First-principles data

Formula  Symmetry  Functional  (ρλ)_c [10⁻¹⁶ Ω m²]
SrMgAgSn<sub>2</sub>  No. 119  r2SCAN meta-GGA  34.49